formula; symmetry; system; lab value; functional; remark; result
ZrSiC2; P63mc; (11-20) surface, 8.2 Å film; -; PBEsol; -; ionization potential (IP) 3.71 eV
W4Cr; R-3m; (0001)-oriented surface, 4.5 Å film; -; PBE; -; DOS within ~0.2 eV of EF 1.308 states/eV per atom
BaCu2As2; I4/mmm; Ag_{Cu} center, 1 in 10; -; PBEsol; -; substitution energy 0.25 eV
ordered Hf0.5Ti0.5Se2; P2_1/m; (010)-oriented surface, 7.7 Å film; -; r2SCAN; -; CBM depth below vacuum 5.24 eV
Fe2O3; R-3c; -; Fe2O3 (phase not stated): saturation moment per atom 0.48 μB (saturation moment at 0 K, printed per Fe atom, ferromagnetic form); SCAN; -; net magnetization 1.48 μB per atom
Na2PtH6; Fm-3m; -; -; PBE0@PBE; -; calculated energy band gap 5.24 eV
PtS2; P-3m1; sheet, 2 layers; -; PBE+D3(BJ); -; cleavage energy 0.62 J/m2
LiAg2Cd; Fm-3m; (110)-oriented surface, 9.1 Å film; -; r2SCAN; doubtful; DOS within ~0.2 eV of EF 0.396 states/eV per atom
Co3Si; P6_3/mmc; (0001)-oriented surface, 5.9 Å film; -; r2SCAN+rVV10; -; DOS within ~0.2 eV of EF 1.310 states/eV per atom
Sb2S3; Pnma; freestanding sheet, 1 layer; -; PBE+D3; -; CBM depth below vacuum 4.05 eV
NiFe; R-3m; (10-10)-oriented surface, 4.4 Å film; -; PBE; -; surface energy σ 2.21 J/m2
zinc-blende GaBi; F-43m; (110) surface, 17.9 Å film; -; PBEsol; -; surface energy σ 0.43 J/m2
Cd2HgTe3; Pm; -; -; HSE06@PBE; -; "calculated maximum gap around the Fermi energy 0.786 eV; calculated energy gap between occupied and unoccupied states 0.786 eV"
Cu3SbSe4; I-42m; (100)-oriented surface, 8.6 Å film; -; r2SCAN; -; electron work function 5.18 eV
AgCu6; C2/m; (001)-oriented surface, 5.7 Å film; -; r2SCAN; -; surface energy σ 1.91 J/m2
SnGe5Se2Te4; Cm; -; -; MACE-MPA-0 (machine-learned potential); -; ΔEf -0.17 eV per atom
Cd3ZnS4; P1; neutral Li interstitial, 32-atom cell, from the pure elements; -; TPSS; doubtful: it includes the strain energy of another functional's geometry; defect formation energy 0.39 eV
Cd4Zn2SSe5; P1; -; -; Stillinger-Weber (force field); -; cell volume per atom 25.5 A^3/atom
ordered Cd0.5Zn0.5O; P3m1; (11-20)-oriented surface, 10.1 Å film; -; PBEsol; -; surface energy σ 0.72 J/m2
NaCu7O4; C2/m; V_{O}^{×} center (4-fold site), 24-atom cell; -; PBEsol; -; "mean radial displacement of the defect's first coordination shell (positive outward) -0.301 Å; largest atomic shift in the host crystal 0.415 Å"
C15 CaNi2; -; Hf_{Ca} center, 1 in 8; -; PET-MAD-S 1.6 (machine-learned potential); -; substitution energy -0.94 eV
SnBiSbTe4; R3m; freestanding sheet, 2 layers; -; r2SCAN+rVV10; doubtful; ionization potential (IP) 4.97 eV
ordered Sn0.4Si0.6; Cm; V_{Si}^{×} center (site 1 of 6), 30-atom cell; -; PBEsol; -; "mean radial displacement of the defect's first coordination shell (positive outward) -0.453 Å; largest atomic shift in the host crystal 1.978 Å"
Na3AgIn2; Fd-3m; V_{Ag}^{×} center, 24-atom cell, from the pure elements; -; r2SCAN; -; defect formation energy 0.75 eV
NiAl; P4/mmm; Fe_{Ni} center, under -1% of biaxial strain in the (001) plane, 25% Fe; -; PBE; -; "DOS within ~0.4 eV of EF 0.460 states/eV per atom; electron spin polarization in an energy window around EF 17.44 %; cell spin magnetic moment 1.24 Bohr magnetons; largest local spin magnetic moment μ_spin 1.168 Bohr magnetons"
GaAlP2; R3m; (11-20) surface, 3.9 Å film; -; PET-OMAD-S (machine-learned potential); -; surface energy σ 0.79 J/m2
Na2TaNbO6; R-3; neutral Na-on-Nb antisite, 40-atom cell, from the pure elements; -; SevenNet-l3i5 (machine-learned potential); -; defect formation energy 12.12 eV
ZnN2H4Se; P2_1; Zn_{Se}^{×} center, 32-atom cell; -; PBE+D3; -; "calculated maximum gap around the Fermi energy 1.464 eV; calculated energy gap between occupied and unoccupied states 0.000 eV"
ordered Sn0.125Si0.875; Pmm2; -; -; GFN1-xTB (tight binding); -; cell volume per atom 22.9 A^3/atom
PtNiCuAl3; P4mm; -; -; r2SCAN; -; "unit-cell parameter a 2.987 Å; unit-cell parameter c 8.759 Å"
Al2AsP; Cm; -; -; PBEsol; -; bulk modulus B0 79 GPa
TiNbO4; Cmmm; (100)-oriented surface, 6.6 Å film; -; PBEsol; -; DOS within ~0.2 eV of EF 0.441 states/eV per atom